First-principles data

compound  space group  measured  method  remark  E_f [eV/atom]
PtNiAl₃  #156  -  PBE  doubtful: it includes the strain energy of another functional's geometry  -0.78
SrCo₂Sn₂O₈  #1  -  PBE+U  -  -1.82
InBN₂  #187  -  LDA  -  0.99
Sr₂HfTiO₆  #87  -  r2SCAN  doubtful: it includes the strain energy of another functional's geometry  -3.53
KCa₂V₃O₁₀  #123  -  PBE+U  -  -2.66
ordered ZnSe₀.₇₅Te₀.₂₅  #156  -  PBEsol  -  -0.57
BaGdAgTe₃  #63  -  PBE+U  -  -1.48
KSrN  #131  -  TPSS  doubtful: it includes the strain energy of another functional's geometry  0.33
ordered KBr₀.₅Cl₀.₅  #123  -  r2SCAN+rVV10  doubtful: it includes the strain energy of another functional's geometry  -2.16
TiRu₆Ge₃Si₃  #156  -  MACE-MPA-0 (machine-learned potential)  -  -0.28
Rb₂SnBrClI₄  #107  -  r2SCAN  -  -1.31
Mg2HgO3  Immm  -  PBE  -  -1.74
ScTaC2  Imma  -  PBEsol  -  -0.75
La2RuAlO6  P4/mmm  -  PBE  doubtful: it includes the strain energy of another functional's geometry  -2.58
SnGe₂S₃  #8  -  LDA  -  -0.38
HfSiO₄  #113  HfSiO4 (hafnon (zircon structure), I41/amd): formation enthalpy = -2050.6 kJ/mol (298 K, drop solution calorimetry)  PBE  -  -2.93
RuMoGeSi₃  #99  -  PET-OMat-S (machine-learned potential)  -  -0.26
HfSnGe₂O₈  #82  -  PBE  doubtful: it includes the strain energy of another functional's geometry  -2.00
Co₃Pt  #221  -  SevenNet-l3i5 (machine-learned potential)  -  -0.08
Sc₈P₃I₃  #12  -  SevenNet-0 (machine-learned potential)  -  -0.92
BaCaYAsO6  F-43m  -  PBE  -  -2.53
HfNbO₄  #115  -  PBE  -  -2.87
rutile HfO₂  -  HfO2 (phase not stated): formation enthalpy = -1147.7 kJ/mol  revPBE  doubtful: it includes the strain energy of another functional's geometry  -3.32
Na₂LaBiSb  #129  -  r2SCAN  doubtful: it includes the strain energy of another functional's geometry  -0.61